First-principles data

| compound | case | theory | remark | core-level Zr 3d5/2 binding-energy shift (relative to Zr bonded to 4 N in gaseous Zr(NEtMe)4) [eV] |
|---|---|---|---|---|
| hydroxylated m-ZrO$_{2}$($\bar{1}$11) at a bridging OH coverage of 4.5 nm⁻² | Zr atom (bonded to 4 N, and to 2 O of the surface) of intact adsorbed Zr(NEtMe)4, surface concentration Γ = 0.75 nm⁻² | PBEsol ΔSCF on r2SCAN+rVV10 geometries | not checked against measurements; a bond of the surface opens; less sure for a transition metal in a compound | 0.53 |